compound  space group  functional  r2SCAN superconducting transition temperature from isotropic Eliashberg theory [K]  measured
D019 Ti3Al  -  isotropic Eliashberg theory in r2SCAN  0.0  -
Hf2NbTe2  I4/mmm  isotropic Eliashberg theory in r2SCAN  0.2  -
BaNb4O6  P4/mmm  isotropic Eliashberg theory in r2SCAN  0.0  -
ZrIrSi  Pnma  isotropic Eliashberg theory in r2SCAN  4.6  superconducting temperature = 2.04 K (C37 (Co2Si type))
Ba2TaO4  I4/mmm  isotropic Eliashberg theory in r2SCAN  0.2  -